DFT results

According to RPA@r2SCAN, Li$_{6}$PO$_{5}$F (#216) has an enthalpy of formation of -2.44 eV atom⁻¹.
According to r2SCAN+rVV10, PbSnTe$_{2}$ (#38) has an enthalpy of formation of -0.35 eV atom⁻¹.
According to TM, Hg$_{2}$Pb$_{3}$SnS$_{6}$ (#156) (remark: doubtful: it includes the strain energy of another functional's geometry) has an enthalpy of formation of -0.41 eV atom⁻¹.
At the SevenNet-0 (machine-learned potential) level, Cd$_{5}$S$_{4}$Te (#82) shows an enthalpy of formation of -0.59 eV atom⁻¹.
According to rVV10, Mg$_{2}$Pd$_{6}$B (#225) (remark: doubtful: it includes the strain energy of another functional's geometry) has an enthalpy of formation of -0.53 eV atom⁻¹.
At the DFT (r2SCAN) level, La$_{2}$Bi$_{4}$O$_{9}$ (#5) shows an enthalpy of formation of -2.13 eV atom⁻¹.
According to hybrid DFT (HSE06), BaSrPb$_{4}$O$_{6}$ (#38) has an enthalpy of formation of -1.65 eV atom⁻¹.
According to PET-OMat-S (machine-learned potential), CaNiAl$_{4}$Ge$_{2}$ (#166) has an enthalpy of formation of -0.41 eV atom⁻¹.